Calculated properties

PBEsol predicts that SrAl2S4 (I422) (+0.8% biaxial strain in the (110) plane) has an E(ε) − E(0) of 0.872 meV per atom and an average in-plane normal stress (+ tensile, − compressive) of 0.759 GPa.
MS-PBEl predicts that orthorhombic cesium copper selenide (CsCuSe) (Cmcm) has a heat of formation of -0.70 eV/atom.
MS0 predicts that tetragonal Ba<sub>2</sub>SeTe (P4/mmm) has a volume per atom of 40.7 Å³/atom.
PET-OMat-S (machine-learned potential) predicts that trigonal Ge<sub>2</sub>Si (P3m1) (under biaxial strain of -0.75% in the (0001) plane) has a volume per atom of 22.3 Å³/atom.
HSE03 gives rhombohedral RuIr<sub>4</sub> intermetallic (R-3m) a volume per atom of 13.9 Å³/atom.
PBEsol gives orthorhombic magnesium antimonide (MgSb<sub>2</sub>) (Pna2<sub>1</sub>) a transverse wave speed c<sub>T</sub> in a polycrystalline solid of 1.660 km/s and a θ<sub>D</sub> from elastic constants of 168.9 K.
OFR2 gives cubic V<sub>6</sub>AlGa intermetallic (Pm-3) a theoretical band gap of 0.00 eV.
r2SCAN+rVV10 gives monoclinic Cd<sub>2</sub>MnI<sub>5</sub>Cl (Cm) a heat of formation of -1.09 eV/atom.
PET-MAD-S 1.6 (machine-learned potential) gives tetragonal BaCdAsH (P4/nmm) a heat of formation of -0.77 eV/atom.
PBEsol predicts that orthorhombic InAl<sub>2</sub>B<sub>2</sub>N<sub>5</sub> (Imm2) (uniaxial strain ε = +3% along [001]) has an E(ε) − E(0) of 8.876 meV per atom and a uniaxial stress (+ tensile, − compressive) of 10.59 GPa.
MS2 gives orthorhombic ZrAuAg<sub>2</sub> intermetallic (Pmm2) a heat of formation of -0.21 eV/atom.
r2SCAN predicts that cubic TaPtGa intermetallic (F-43m) (remark: without LO-TO splitting) has a maximum zone-center phonon frequency (no LO-TO splitting) of 201 cm⁻¹.